crystal & space group & case & functional & result \\
\hline
In4TeSe2 & Pnnm, no. 58 & metal: Ag & r²SCAN+rVV10 & lower limit of the electrochemical stability window vs. Ag 0.16 V; theoretical Ag capacity of the first reduction plateau 13 mAh/g \\
CsFeAl2F9 & C2/c, no. 15 & - & DFT-r2SCAN & formation energy from the elements -3.44 eV per atom \\